Computed values

Crystal, System, Method, Ionization potential [eV]
GeO2, sheet, PBE+SOC, 8.41